First-principles data

| Crystal | Space group | Case | Theory | Remark | Result |
|---|---|---|---|---|---|
| Y(NH₃)(BH₄)₃ | Cmc2₁, #36 | p-type transport | r2SCAN + spin-orbit coupling | - | Seebeck coefficient at 600 K and a carrier concentration of 1e+18 cm⁻³ 758 μV K⁻¹; Seebeck coefficient at 600 K and a carrier concentration of 1e+19 cm⁻³ 559 μV K⁻¹; Seebeck coefficient at 600 K and a carrier concentration of 1e+20 cm⁻³ 362 μV K⁻¹; Seebeck coefficient at 600 K and a carrier concentration of 1e+21 cm⁻³ 176 μV K⁻¹ |
| MgZnSeS | R3m | electrons | r2SCAN + spin-orbit coupling | - | Seebeck coefficient at 600 K and a carrier concentration of 1e+18 cm⁻³ -367 μV K⁻¹; Seebeck coefficient at 600 K and a carrier concentration of 1e+19 cm⁻³ -181 μV K⁻¹; Seebeck coefficient at 600 K and a carrier concentration of 1e+20 cm⁻³ -57 μV K⁻¹ |
| MgZrN₂ | I4₁/amd, #141 | p-type transport | HSE06 + spin-orbit coupling | - | Seebeck coefficient at 600 K and a carrier concentration of 1e+18 cm⁻³ 624 μV K⁻¹; Seebeck coefficient at 600 K and a carrier concentration of 1e+19 cm⁻³ 427 μV K⁻¹; Seebeck coefficient at 600 K and a carrier concentration of 1e+20 cm⁻³ 239 μV K⁻¹; Seebeck coefficient at 600 K and a carrier concentration of 1e+21 cm⁻³ 96 μV K⁻¹ |
| orthorhombic Bi₂WO₆ | Pca2₁, #29 | negative charge carriers (e⁻) | r2SCAN + spin-orbit coupling | - | Seebeck coefficient at 600 K and a carrier concentration of 1e+18 cm⁻³ -625 μV K⁻¹; Seebeck coefficient at 600 K and a carrier concentration of 1e+19 cm⁻³ -427 μV K⁻¹; Seebeck coefficient at 600 K and a carrier concentration of 1e+20 cm⁻³ -233 μV K⁻¹; Seebeck coefficient at 600 K and a carrier concentration of 1e+21 cm⁻³ -70 μV K⁻¹ |
| Sr₇CaPd₂O₁₂ | R32, #155 | p-type transport | r2SCAN + spin-orbit coupling | - | Seebeck coefficient at 600 K and a carrier concentration of 1e+18 cm⁻³ 722 μV K⁻¹; Seebeck coefficient at 600 K and a carrier concentration of 1e+19 cm⁻³ 524 μV K⁻¹; Seebeck coefficient at 600 K and a carrier concentration of 1e+20 cm⁻³ 330 μV K⁻¹; Seebeck coefficient at 600 K and a carrier concentration of 1e+21 cm⁻³ 161 μV K⁻¹ |
| BiSe₂ | C2/m, #12 | negative charge carriers (e⁻) | r2SCAN + spin-orbit coupling | The undoped crystal's own electrons and holes change the coefficient by 10 μV/K or more up to 10¹⁹ per cm³ at 600 K and up to 10¹⁹ at 900 K, and the second set's often at heavier doping and lower temperature too. Those values hang on the gap, and on giving electrons and holes the same relaxation time. r2SCAN usually makes a gap too narrow. HSE06 gives these bands a gap of 0.45 eV | Seebeck coefficient at 600 K and a carrier concentration of 1e+18 cm⁻³ -136 μV K⁻¹; Seebeck coefficient at 600 K and a carrier concentration of 1e+19 cm⁻³ -216 μV K⁻¹; Seebeck coefficient at 600 K and a carrier concentration of 1e+20 cm⁻³ -105 μV K⁻¹ |
| Zr₂TiSnO₈ | P2, #3 | p-type transport | HSE06 + spin-orbit coupling | - | Seebeck coefficient at 600 K and a carrier concentration of 1e+18 cm⁻³ 810 μV K⁻¹; Seebeck coefficient at 600 K and a carrier concentration of 1e+19 cm⁻³ 612 μV K⁻¹; Seebeck coefficient at 600 K and a carrier concentration of 1e+20 cm⁻³ 415 μV K⁻¹; Seebeck coefficient at 600 K and a carrier concentration of 1e+21 cm⁻³ 225 μV K⁻¹ |
| TlHP₂O₇ | P2₁/c, #14 | p-type transport | r2SCAN + spin-orbit coupling | The holes are so heavy that they may hop rather than move in bands, which the calculation assumes | Seebeck coefficient at 600 K and a carrier concentration of 1e+18 cm⁻³ 801 μV K⁻¹; Seebeck coefficient at 600 K and a carrier concentration of 1e+19 cm⁻³ 602 μV K⁻¹; Seebeck coefficient at 600 K and a carrier concentration of 1e+20 cm⁻³ 403 μV K⁻¹; Seebeck coefficient at 600 K and a carrier concentration of 1e+21 cm⁻³ 200 μV K⁻¹ |
| SrPo | Fm-3m | electrons | HSE06 + spin-orbit coupling | - | Seebeck coefficient at 600 K and a carrier concentration of 1e+18 cm⁻³ -563 μV K⁻¹; Seebeck coefficient at 600 K and a carrier concentration of 1e+19 cm⁻³ -366 μV K⁻¹; Seebeck coefficient at 600 K and a carrier concentration of 1e+20 cm⁻³ -180 μV K⁻¹; Seebeck coefficient at 600 K and a carrier concentration of 1e+21 cm⁻³ -54 μV K⁻¹ |
| zircon-type TbVO₄ | - | p-type transport | r2SCAN + spin-orbit coupling | - | Seebeck coefficient at 600 K and a carrier concentration of 1e+18 cm⁻³ 835 μV K⁻¹; Seebeck coefficient at 600 K and a carrier concentration of 1e+19 cm⁻³ 637 μV K⁻¹; Seebeck coefficient at 600 K and a carrier concentration of 1e+20 cm⁻³ 439 μV K⁻¹; Seebeck coefficient at 600 K and a carrier concentration of 1e+21 cm⁻³ 248 μV K⁻¹ |
| Li₂O | Fm-3m, #225 | p-type transport | r2SCAN + spin-orbit coupling | - | Seebeck coefficient at 600 K and a carrier concentration of 1e+18 cm⁻³ 829 μV K⁻¹; Seebeck coefficient at 600 K and a carrier concentration of 1e+19 cm⁻³ 631 μV K⁻¹; Seebeck coefficient at 600 K and a carrier concentration of 1e+20 cm⁻³ 433 μV K⁻¹; Seebeck coefficient at 600 K and a carrier concentration of 1e+21 cm⁻³ 240 μV K⁻¹ |
| BaZnCl₄ | Pbcn, #60 | negative charge carriers (e⁻) | r2SCAN + spin-orbit coupling | - | Seebeck coefficient at 600 K and a carrier concentration of 1e+18 cm⁻³ -519 μV K⁻¹; Seebeck coefficient at 600 K and a carrier concentration of 1e+19 cm⁻³ -325 μV K⁻¹; Seebeck coefficient at 600 K and a carrier concentration of 1e+20 cm⁻³ -162 μV K⁻¹; Seebeck coefficient at 600 K and a carrier concentration of 1e+21 cm⁻³ -80 μV K⁻¹ |
| Cs₂LiNbS₄ | P-1, #2 | p-type transport | HSE06 + spin-orbit coupling | - | Seebeck coefficient at 600 K and a carrier concentration of 1e+18 cm⁻³ 741 μV K⁻¹; Seebeck coefficient at 600 K and a carrier concentration of 1e+19 cm⁻³ 542 μV K⁻¹; Seebeck coefficient at 600 K and a carrier concentration of 1e+20 cm⁻³ 345 μV K⁻¹; Seebeck coefficient at 600 K and a carrier concentration of 1e+21 cm⁻³ 158 μV K⁻¹ |
| Ca₂NBr | R-3m, #166 | negative charge carriers (e⁻) | HSE06 + spin-orbit coupling | - | Seebeck coefficient at 600 K and a carrier concentration of 1e+18 cm⁻³ -622 μV K⁻¹; Seebeck coefficient at 600 K and a carrier concentration of 1e+19 cm⁻³ -424 μV K⁻¹; Seebeck coefficient at 600 K and a carrier concentration of 1e+20 cm⁻³ -232 μV K⁻¹; Seebeck coefficient at 600 K and a carrier concentration of 1e+21 cm⁻³ -82 μV K⁻¹ |
| Na2PtS2 | Cmc21 | electrons | r2SCAN + spin-orbit coupling | - | Seebeck coefficient at 600 K and a carrier concentration of 1e+18 cm⁻³ -683 μV K⁻¹; Seebeck coefficient at 600 K and a carrier concentration of 1e+19 cm⁻³ -485 μV K⁻¹; Seebeck coefficient at 600 K and a carrier concentration of 1e+20 cm⁻³ -290 μV K⁻¹; Seebeck coefficient at 600 K and a carrier concentration of 1e+21 cm⁻³ -122 μV K⁻¹ |
| CsSnF₃ | Pnma, #62 | negative charge carriers (e⁻) | r2SCAN + spin-orbit coupling | - | Seebeck coefficient at 600 K and a carrier concentration of 1e+18 cm⁻³ -709 μV K⁻¹; Seebeck coefficient at 600 K and a carrier concentration of 1e+19 cm⁻³ -511 μV K⁻¹; Seebeck coefficient at 600 K and a carrier concentration of 1e+20 cm⁻³ -314 μV K⁻¹; Seebeck coefficient at 600 K and a carrier concentration of 1e+21 cm⁻³ -130 μV K⁻¹ |
| MgInAlF₆ | P312, #149 | negative charge carriers (e⁻) | r2SCAN + spin-orbit coupling | - | Seebeck coefficient at 600 K and a carrier concentration of 1e+18 cm⁻³ -678 μV K⁻¹; Seebeck coefficient at 600 K and a carrier concentration of 1e+19 cm⁻³ -480 μV K⁻¹; Seebeck coefficient at 600 K and a carrier concentration of 1e+20 cm⁻³ -285 μV K⁻¹; Seebeck coefficient at 600 K and a carrier concentration of 1e+21 cm⁻³ -114 μV K⁻¹ |
| CdI2-type MgI2 | P-3m1 | holes | HSE06 + spin-orbit coupling | - | Seebeck coefficient at 600 K and a carrier concentration of 1e+18 cm⁻³ 670 μV K⁻¹; Seebeck coefficient at 600 K and a carrier concentration of 1e+19 cm⁻³ 472 μV K⁻¹; Seebeck coefficient at 600 K and a carrier concentration of 1e+20 cm⁻³ 278 μV K⁻¹; Seebeck coefficient at 600 K and a carrier concentration of 1e+21 cm⁻³ 109 μV K⁻¹ |
| melilite-type Ca₂ZnGe₂O₇ | - | p-type transport | r2SCAN + spin-orbit coupling | - | Seebeck coefficient at 600 K and a carrier concentration of 1e+18 cm⁻³ 790 μV K⁻¹; Seebeck coefficient at 600 K and a carrier concentration of 1e+19 cm⁻³ 592 μV K⁻¹; Seebeck coefficient at 600 K and a carrier concentration of 1e+20 cm⁻³ 394 μV K⁻¹; Seebeck coefficient at 600 K and a carrier concentration of 1e+21 cm⁻³ 195 μV K⁻¹ |
| AgSeF5 | Cc | electrons | HSE06 + spin-orbit coupling | - | Seebeck coefficient at 600 K and a carrier concentration of 1e+18 cm⁻³ -683 μV K⁻¹; Seebeck coefficient at 600 K and a carrier concentration of 1e+19 cm⁻³ -485 μV K⁻¹; Seebeck coefficient at 600 K and a carrier concentration of 1e+20 cm⁻³ -289 μV K⁻¹; Seebeck coefficient at 600 K and a carrier concentration of 1e+21 cm⁻³ -115 μV K⁻¹ |
| Sr₂YTaO₆ | I4/m, #87 | negative charge carriers (e⁻) | HSE06 + spin-orbit coupling | - | Seebeck coefficient at 600 K and a carrier concentration of 1e+18 cm⁻³ -681 μV K⁻¹; Seebeck coefficient at 600 K and a carrier concentration of 1e+19 cm⁻³ -484 μV K⁻¹; Seebeck coefficient at 600 K and a carrier concentration of 1e+20 cm⁻³ -293 μV K⁻¹; Seebeck coefficient at 600 K and a carrier concentration of 1e+21 cm⁻³ -121 μV K⁻¹ |
| BaMg₂Bi₂ | P-3m1, #164 | p-type transport | r2SCAN + spin-orbit coupling | The undoped crystal's own electrons and holes change the coefficient by 10 μV/K or more up to 10¹⁸ per cm³ at 600 K and up to 10¹⁹ at 900 K, and the second set's often at heavier doping and lower temperature too. Those values hang on the gap, and on giving electrons and holes the same relaxation time. r2SCAN usually makes a gap too narrow. HSE06 gives these bands a gap of 0.50 eV | Seebeck coefficient at 600 K and a carrier concentration of 1e+18 cm⁻³ 382 μV K⁻¹; Seebeck coefficient at 600 K and a carrier concentration of 1e+19 cm⁻³ 282 μV K⁻¹; Seebeck coefficient at 600 K and a carrier concentration of 1e+20 cm⁻³ 123 μV K⁻¹ |
| β-MgAgSb | - | negative charge carriers (e⁻) | r2SCAN + spin-orbit coupling | The undoped crystal's own electrons and holes change the coefficient by 10 μV/K or more up to 10²¹ per cm³ at 300 K, up to 10²¹ at 600 K and up to 10²¹ at 900 K, and the second set's often at heavier doping and lower temperature too. Those values, of which some even have their sign reversed, hang on the overlap, and on giving electrons and holes the same relaxation time. r2SCAN can close a real gap. HSE06 gives these bands no gap | Seebeck coefficient at 600 K and a carrier concentration of 1e+18 cm⁻³ 13 μV K⁻¹; Seebeck coefficient at 600 K and a carrier concentration of 1e+19 cm⁻³ 13 μV K⁻¹; Seebeck coefficient at 600 K and a carrier concentration of 1e+20 cm⁻³ 11 μV K⁻¹; Seebeck coefficient at 600 K and a carrier concentration of 1e+21 cm⁻³ -20 μV K⁻¹ |
| MoSeS | P-6m2, #187 | negative charge carriers (e⁻) | HSE06 + spin-orbit coupling | - | Seebeck coefficient at 600 K and a carrier concentration of 1e+18 cm⁻³ -582 μV K⁻¹; Seebeck coefficient at 600 K and a carrier concentration of 1e+19 cm⁻³ -384 μV K⁻¹; Seebeck coefficient at 600 K and a carrier concentration of 1e+20 cm⁻³ -188 μV K⁻¹; Seebeck coefficient at 600 K and a carrier concentration of 1e+21 cm⁻³ -44 μV K⁻¹ |
| SrBe₃O₄ | P-62c, #190 | negative charge carriers (e⁻) | r2SCAN + spin-orbit coupling | - | Seebeck coefficient at 600 K and a carrier concentration of 1e+18 cm⁻³ -496 μV K⁻¹; Seebeck coefficient at 600 K and a carrier concentration of 1e+19 cm⁻³ -301 μV K⁻¹; Seebeck coefficient at 600 K and a carrier concentration of 1e+20 cm⁻³ -127 μV K⁻¹ |
| InP₄N₇ | Pmn2₁, #31 | negative charge carriers (e⁻) | r2SCAN + spin-orbit coupling | - | Seebeck coefficient at 600 K and a carrier concentration of 1e+18 cm⁻³ -711 μV K⁻¹; Seebeck coefficient at 600 K and a carrier concentration of 1e+19 cm⁻³ -514 μV K⁻¹; Seebeck coefficient at 600 K and a carrier concentration of 1e+20 cm⁻³ -322 μV K⁻¹; Seebeck coefficient at 600 K and a carrier concentration of 1e+21 cm⁻³ -147 μV K⁻¹ |
| Mg2TiTa2N6 | C2/m | holes | r2SCAN + spin-orbit coupling | The undoped crystal's own electrons and holes change the coefficient by 10 μV/K or more up to 10¹⁸ per cm³ at 900 K, and the second set's often at heavier doping and lower temperature too. Those values hang on the gap, and on giving electrons and holes the same relaxation time. r2SCAN usually makes a gap too narrow. HSE06 gives these bands a gap of 1.65 eV | Seebeck coefficient at 600 K and a carrier concentration of 1e+18 cm⁻³ 641 μV K⁻¹; Seebeck coefficient at 600 K and a carrier concentration of 1e+19 cm⁻³ 445 μV K⁻¹; Seebeck coefficient at 600 K and a carrier concentration of 1e+20 cm⁻³ 264 μV K⁻¹; Seebeck coefficient at 600 K and a carrier concentration of 1e+21 cm⁻³ 125 μV K⁻¹ |
| In₂TiO₅ | Pnma, #62 | p-type transport | HSE06 + spin-orbit coupling | The holes are so heavy that they may hop rather than move in bands, which the calculation assumes | Seebeck coefficient at 600 K and a carrier concentration of 1e+18 cm⁻³ 854 μV K⁻¹; Seebeck coefficient at 600 K and a carrier concentration of 1e+19 cm⁻³ 655 μV K⁻¹; Seebeck coefficient at 600 K and a carrier concentration of 1e+20 cm⁻³ 457 μV K⁻¹; Seebeck coefficient at 600 K and a carrier concentration of 1e+21 cm⁻³ 260 μV K⁻¹ |
| Cs₂NaTlF₆ | Fm-3m, #225 | p-type transport | r2SCAN + spin-orbit coupling | The holes are so heavy that they may hop rather than move in bands, which the calculation assumes | Seebeck coefficient at 600 K and a carrier concentration of 1e+18 cm⁻³ 904 μV K⁻¹; Seebeck coefficient at 600 K and a carrier concentration of 1e+19 cm⁻³ 706 μV K⁻¹; Seebeck coefficient at 600 K and a carrier concentration of 1e+20 cm⁻³ 507 μV K⁻¹; Seebeck coefficient at 600 K and a carrier concentration of 1e+21 cm⁻³ 308 μV K⁻¹ |
| double perovskite Ca₂AlTaO₆ | - | negative charge carriers (e⁻) | HSE06 + spin-orbit coupling | - | Seebeck coefficient at 600 K and a carrier concentration of 1e+18 cm⁻³ -699 μV K⁻¹; Seebeck coefficient at 600 K and a carrier concentration of 1e+19 cm⁻³ -502 μV K⁻¹; Seebeck coefficient at 600 K and a carrier concentration of 1e+20 cm⁻³ -309 μV K⁻¹; Seebeck coefficient at 600 K and a carrier concentration of 1e+21 cm⁻³ -144 μV K⁻¹ |
| CaV₂O₂F₈ | C2/m, #12 | p-type transport | r2SCAN + spin-orbit coupling | - | Seebeck coefficient at 600 K and a carrier concentration of 1e+18 cm⁻³ 829 μV K⁻¹; Seebeck coefficient at 600 K and a carrier concentration of 1e+19 cm⁻³ 631 μV K⁻¹; Seebeck coefficient at 600 K and a carrier concentration of 1e+20 cm⁻³ 433 μV K⁻¹; Seebeck coefficient at 600 K and a carrier concentration of 1e+21 cm⁻³ 237 μV K⁻¹ |
| alpha-BaSn(PO₄)₂ | - | p-type transport | r2SCAN + spin-orbit coupling | - | Seebeck coefficient at 600 K and a carrier concentration of 1e+18 cm⁻³ 761 μV K⁻¹; Seebeck coefficient at 600 K and a carrier concentration of 1e+19 cm⁻³ 563 μV K⁻¹; Seebeck coefficient at 600 K and a carrier concentration of 1e+20 cm⁻³ 365 μV K⁻¹; Seebeck coefficient at 600 K and a carrier concentration of 1e+21 cm⁻³ 174 μV K⁻¹ |